{"formula": "cubic Na2WO4", "sg": "Fd-3m, no. 227", "case": "niobium-on-tungsten substitution, site fraction 1/4", "xc": "vdW-DF", "remark": "doubtful: it includes the strain energy of another functional's geometry", "substitution energy [eV]": 1.42}
{"formula": "Mo4S5Se3", "sg": "P3m1", "case": "Fe substituting for Mo (site 1 of 4), 1 in 12", "xc": "PBE+D3(BJ)", "substitution energy [eV]": 2.56}
{"formula": "rhombohedral ordered MgTe0.25Se0.75", "sg": "R3m, no. 160", "case": "arsenic-on-selenium substitution (site 1 of 3), 1 in every 12, with -3% equibiaxial strain parallel to (0001) in the ordered crystal's frame", "xc": "SevenNet-l3i5 (machine-learned potential)", "substitution energy [eV]": 1.84}
{"formula": "orthorhombic Cs2P3", "sg": "Fmmm, no. 69", "case": "potassium-on-cesium substitution (10-fold site), site fraction 1/12", "xc": "GGA-PBE", "remark": "doubtful: it includes the strain energy of another functional's geometry", "substitution energy [eV]": 0.19}